Simulation summary

## K3LiRhO4 [C2/c]
r²SCAN results
total magnetic moment per atom: 0.00 μ_B/atom

## LaMgPt2 [R-3m]
r²SCAN results
EFG V_zz (La): -6.27 ×10²¹ V/m²
quadrupole asymmetry parameter for lanthanum: 0.00
La NQCC (absolute value): 31.2 MHz
highest-frequency La NQR line: 6.69 MHz
EFG V_zz (Mg): 2.53 ×10²¹ V/m²
quadrupole asymmetry parameter for magnesium: 0.00

## Zr6FeAg2 [P-62m]
r²SCAN results
shear modulus G: 29.0 GPa
elastic modulus (E): 79.5 GPa
transverse contraction ratio: 0.37
ρ_calc: 7.41 g cm⁻³
bulk modulus B: 103 GPa
elastic anisotropy index Aᵁ: 0.01

## Eu(CO3)F [C2]
r²SCAN results
electron effective mass along the c axis: 18 m_e